First-principles data

Ta((CH3)3CN) adsorbed on N-terminated ε-TaN(10-11) | rev-vdW-DF2 | shortest Ta–N bond length between adsorbate and surface: 2.00 Å | shortest bond from adsorbate Ta to surface Ta: 2.68 Å | shortest N–Ta bond length between adsorbate and surface: 2.14 Å | r_max(C–C), adsorbate-internal bonds: 1.55 Å | tantalum–nitrogen bond length in the adsorbate: 2.06 Å | carbon–nitrogen bond length in the adsorbate: 1.51 Å